First-principles data

PBEsol gives Mn2Fe4CoNi5 (No. 25) (ε = +1% along [010], all other strain components zero) a DOS within ~0.4 eV of EF of 1.161 states/eV per atom, a spin polarization around the Fermi energy of 10.94 %, a largest single-site spin moment (m_max) of 2.545 Bohr magnetons, a strain energy Es of 1.241 meV atom⁻¹ and a σ (uniaxial, tension positive) of 3.473 GPa.